## ordered Ge0.5Sn0.5Ta2C2 [I-4]
WC results
remark: doubtful: it includes the strain energy of another functional's geometry
ΔHf: 0.41 eV/atom

## ZnSc2GeN4 [I-42m]
PET-OMat-S (machine-learned potential) results
ΔHf: -0.91 eV/atom

## Ce1 F1 S1 [P63/mmc]
DFT-PBEsol results
ΔHf: -2.86 eV/atom

## Cu5 In2 [Cccm]
r²SCAN-L results
remark: doubtful: it includes the strain energy of another functional's geometry
ΔHf: 0.00 eV/atom